Simulation summary

MgHgSe2 (P1, No. 1), Au_Hg defect (site 2 of 2), 25% Au
functional: r²SCAN
remark: doubtful
computed widest gap near the Fermi level: 0.698 eV

LaY2Lu3O9 (Cm, No. 8), neutral V_Lu defect (site 2 of 3), 30-atom cell
functional: DD-r2SCANH
computed gap between filled and empty levels: 2.781 eV
net spin moment of the cell: 3 μB
largest spin moment on one atom: 0.884 μB

Ti2CoPd (Cmmm, No. 65)
functional: SevenNet-l3i5 (machine-learned potential)
shear modulus (Hill average): 31.81 GPa
Young's modulus (Hill average): 88.58 GPa
elastic constant C11: 167.6 GPa
elastic constant C12: 116.9 GPa
elastic constant C13: 122.7 GPa
elastic constant C33: 174.2 GPa

Ba2HfFeO6 (Fm-3m, No. 225), neutral Hf_Ba defect, 30-atom cell, from the pure elements
functional: r²SCAN
remark: doubtful
formation energy: -2.22 eV

Hf5S3Se5Te2 (P3m1), I substituting for Se (site 2 of 5), 1 in 15
functional: DFT-LDA
density of states within about 0.4 eV of the Fermi level: 0.237 states/eV per atom

La2AgSi3 (P-6m2, No. 187)
functional: MACE-MPA-0 (machine-learned potential)
lowest optical phonon at the zone centre (negative if imaginary): 85.56 cm⁻¹

RhCu5 (Cmmm, No. 65), neutral V_Rh defect, 36-atom cell, Cu-rich
functional: MS1
remark: doubtful: it includes the strain energy of another functional's geometry
formation energy: 1.24 eV

Ti3Te4 (C2/m, No. 12)
functional: r2SCAN+SOC
density of states within about 0.2 eV of the Fermi level: 0.846 states/eV per atom

TaRhGe (010) surface (Pnma, No. 62), 7.7 Å film
functional: TASK
density of states within about 0.2 eV of the Fermi level: 0.650 states/eV per atom

magnesium tetraboride (MgB4) (Pnma, No. 62), (001) facet, 7.4 Å film
functional: SCAN+rVV10
remark: doubtful: the gap is so narrow that the bands may be crossed or inverted
computed band gap: 0.06 eV

La3PAs2 (001) surface (Immm, No. 71), 12.9 Å film
functional: BEEF-vdW
work function: 3.67 eV

zinc(II) oxide (ZnO) (F-43m, No. 216), Pt_Zn defect, 1 in 16
functional: DSH
remark: doubtful: the moment doesn't fit the electron count, so bands are partly filled on this k-mesh
computed widest gap near the Fermi level: 1.970 eV
computed gap between filled and empty levels: 0.000 eV
net spin moment of the cell: 2.25 μB
largest spin moment on one atom: 1.401 μB
experimental value: undoped ZnO (zinc blende, F-43m): band gap = 3.27 eV

TaCoNi2 (I-4m2, No. 119)
functional: HSE
computed band gap: 0.00 eV

InGa5P2As4 (Cm)
functional: r²SCAN
lattice constant a: 14.89 Å
lattice constant b: 3.990 Å
lattice constant c: 9.564 Å

FePt3 (10-10) surface (P6_3/mmc, No. 194), 9.5 Å film
functional: r²SCAN
density of states within about 0.2 eV of the Fermi level: 0.806 states/eV per atom
spin polarisation near the Fermi level: -41.51 %
largest spin moment on one atom: 3.553 μB

PtNi2 (010) surface (C2/m, No. 12), 3.7 Å film
functional: HSE
computed band gap: 0.00 eV